First-principles data

Task: estimate the transition-state theory on optB88-vdW//r2SCAN+rVV10 (no better than guessing on published processes) result for the initial uptake of (cyclopentadienyl)tris(dimethylamido)hafnium after the inhibitor butanal (100 Pa; a layer with a one-molecule gap in each cell wherever it stays) on bare W(110) versus amorphous SiO2 with 4.1 OH per nm² (precursor at 10 Pa) (remark: r2SCAN+rVV10 missed its lab check on sticking probabilities; first steps on ideal surfaces, not a film's selectivity; one patch of a glass that a learned potential made; the slab has a lower form; this approach missed its lab check on selectivity; uptake on W(110) may be too low).
Answer: log10 of the uptake rate on W(110) over that on SiO2 (150 °C) -4.5, log10 of the uptake rate on W(110) over that on SiO2 (250 °C) -5.7 and log10 of the uptake rate on W(110) over that on SiO2 (350 °C) -6.5